GeBi2Te4 (space group R3m) by LDA => lowest optical-branch frequency at the BZ center (negative for an imaginary mode) 37.89 cm^-1
Ge3C (space group P3m1) by PBEsol => lowest optical-branch frequency at the BZ center (negative for an imaginary mode) 49.44 cm^-1
CdPbSeTe (space group R3m) by PET-OMat-S (machine-learned potential) => lowest optical-branch frequency at the BZ center (negative for an imaginary mode) 43.77 cm^-1
MoW2Si6 (space group Fmmm) by PET-MAD-S 1.6 (machine-learned potential) => lowest optical-branch frequency at the BZ center (negative for an imaginary mode) 150.1 cm^-1